DFT results

Calculations on Ir-substituting Cl at the [001] symmetric tilt Σ5 (310) grain boundary in CsCl-type IrAl (solute replacing Ir at 0.8 Å from the GB plane, coverage of 1 atom per 0.85 nm²) with r2SCAN (remark: not checked against measurements) yield a segregation energy from a substitutional site in bulk IrAl (negative if bound) of -2.25 eV.